Computed values

near-interface H interstitial at Al₂O₃ on In₀.₅Ga₀.₅As(110), 0.2 Å into the amorphous Al2O3 from interface 2, the lower (110) face of In0.5Ga0.5As against Al2O3, bonded to 1 As at charge +1, bonded to 1 Al + 1 Ga at charge -1
functional: DFT (r2SCAN)
remark: one site in one model; one charge is only metastable; the H stays a proton, with its electrons on the stack's own atoms; the same calculation in HSE06 missed its lab check
+1/0 trap level above the In₀.₅Ga₀.₅As valence band edge: 0.95 eV